Compound; System; Functional; Remark; d(Si–C) between the attacked and leaving atoms [Å]; Si···N separation of the attacked centre and the guest molecule's N [Å]; Internuclear distance r from the transferred H to the N of the attacking molecule [Å]; Separation between the departing carbon and the hydrogen being transferred [Å]
hydrogenated amorphous silicon carbonitride (a-SiCN:H, 39 at.% H, Si36N22C28H54 cell); reaction Si-C + NH3 → Si-NH2 + H-C of one molecule with one Si-C bond, at one 1.96 Å bond picked for a low transition state, with the attacked Si bonded to 1 N and 3 C, and the leaving C to 1 H and 3 Si at angles of 102°, 111° and 121° to the bond, in the product; r2SCAN+rVV10; the glass is a bond-switching model; 3.31; 1.73; 2.22; 1.09